Calculated properties

Crystal  Symmetry  Theory  Result
Ac2CdO4  I4/mmm  DFT-r2SCAN  density ρ 8.78 g/cc; E_hull (compound itself excluded from the hull) 51 meV per atom; cohesive energy 5.66 eV/atom
CsSrAs  Pnma  HSE06+D3  calculated smallest valence-to-conduction band separation at the same k-point 2.26 eV; density ρ 4.65 g/cc; E_hull (compound itself excluded from the hull) -48 meV per atom